DFT results

compound	space group	case	method	remark	result	expt.
GeTiTe3	-	I replacing Te in a sheet, 1 in 24	optB86b-vdW	doubtful: it includes the strain energy of another functional's geometry	substitution energy E_sub -0.83 eV	-
trigonal Mg2SiO4	P-3m1	Rh replacing Mg (site 1 of 2), 1 in 12	SCAN+rVV10	-	calculated largest gap near EF 1.719 eV; calculated energy separation between the highest filled and lowest empty states 0.000 eV	undoped Mg2SiO4 (forsterite, Pnma): band gap = 8.7 eV (300 K, normal-incidence specular reflectance)
monoclinic Zr6C5	C2/m	-	HSE12s	-	near-Fermi-level density of states (DOS, window half-width ≈ 0.4 eV) 0.216 states/eV per atom	-
FeSi-type PdAl	-	Pt replacing Pd, 1 in 16	r2SCAN	-	lattice parameter a 4.865 Å; ⟨dNN⟩ (dopant site, 13-fold coordination) 2.788 Å; per-atom volume change ΔV/V0 0.036 %	-
tetragonal BaAgBi	P4/nmm	(1 0 0) facet, 5.0 Å film	HISS+SOC	-	electron affinity (EA) 2.48 eV	-
trigonal ZrNbMoN3	P-3m1	In replacing Mo, 1 in 8	PET-MAD-S 1.6 (machine-learned potential)	-	substitution energy E_sub 1.89 eV	-
Ti3Nb2Al2	R-3m	(0001) surface, 20.0 Å film	LDA	-	work function 3.48 eV	-
orthorhombic Ga4NP3	Pmm2	Se replacing P (site 2 of 2), 1 in 12	r2SCAN	-	substitution energy E_sub 0.26 eV	-
trigonal MgLaPd2Ge2	P-3m1	(10-10) facet, 7.5 Å film	PBEsol	-	near-Fermi-level density of states (DOS, window half-width ≈ 0.2 eV) 0.603 states/eV per atom	-
NbVO5	Pmn21	-	r2SCAN+D3(BJ)	-	conduction-band effective mass 1.59 m_0	-
tetragonal YMoO4	I41/amd	-	HSE06	-	total magnetic moment per atom 0.17 μB per atom	-
orthorhombic Sc4BiS3	Pmmm	-	HSE06	-	calculated Eg 0.00 eV	-
Rb2TiCl4Br2	I4/mmm	-	LDA	-	calculated Eg 1.71 eV	-
rhombohedral V4W	R-3m	(11-20) facet, 8.5 Å film	HSE06	-	calculated Eg 0.00 eV	-
monoclinic Ca2PtAu	P21/m	(0 1 0) facet, 6.6 Å film	PBEsol	-	calculated Eg 0.00 eV	-
monoclinic CaHOAt	C2/m	(0 1 0) facet, 10.4 Å film	PET-MAD-S 1.6 (machine-learned potential)	-	E_surf 0.37 J/m^2	-
monoclinic SnGe5Se3Te3	Cm	neutral Se antisite on the Ge site (site 5 of 5), 36-atom cell, from the pure elements	r2SCAN	doubtful	defect formation enthalpy ΔHf 0.92 eV	-
trigonal W2Mo2STe7	P3m1	Nb replacing W (next to 6 Te), 1 in 6	HSE06	-	calculated largest gap near EF 0.328 eV; calculated energy separation between the highest filled and lowest empty states 0.000 eV	-
Ge3Si5	P-4m2	neutral Ge vacancy (site 2 of 2), 32-atom cell, Ge-rich	PBEsol	-	defect formation enthalpy ΔHf 3.30 eV	-
NbV4Pt5	P4/mmm	(110) surface, 7.6 Å film	HISS	-	calculated Eg 0.00 eV	-
triclinic InGa4BP6	P1	Cd replacing Ga (site 1 of 4), 1 in 8	MACE-MPA-0 (machine-learned potential)	-	substitution energy E_sub 0.80 eV	-
cubic Cr23C6	Fm-3m	N replacing C, 1 in 6	LDA	doubtful: it includes the strain energy of another functional's geometry	substitution energy E_sub -1.01 eV	-
tetragonal ordered Hg0.5Zn0.5Se	I-42d	(1 1 0) facet, 8.3 Å film	N12-SX	-	electron affinity (EA) 3.94 eV	-
monoclinic SnGeSb4Te8	C2/m	isolated sheet, 1 layer	HSE06@PBE	-	calculated direct gap Eg,dir 1.003 eV	-
monoclinic ordered Cs0.2Rb0.8F	C2/m	(1 0 0) facet, 11.6 Å film	HSE06	-	E_surf 0.42 J/m^2	-
orthorhombic InGeI3	Cmcm	-	PBEsol	-	bulk modulus B 24 GPa	-
orthorhombic CrIr5	Cmmm	-	HSE06	doubtful: it includes the strain energy of another functional's geometry	formation energy -0.11 eV per atom	-
Ra2SrPtO6	Fm-3m	(110) surface, 12.1 Å film	HSE03	-	work function 4.72 eV	-
hexagonal MgAu6In	P-6m2	neutral interstitial O, 24-atom cell	r2SCAN	-	near-Fermi-level density of states (DOS, window half-width ≈ 0.4 eV) 0.272 states/eV per atom	-
Zn2SiO4 phase II	-	Ag replacing Si, 1 in 8	r2SCAN	-	substitution energy E_sub 12.34 eV	-
tetragonal Zr2PdS4	I41/amd	-	PBEsol	-	lattice parameter a 7.369 Å; cell length c 10.42 Å	-
LaYIrGa	-	(010) film, about 10 Å thick (on the ordered crystal's own axes)	vdW-DF-C09	-	work function 2.50 eV	-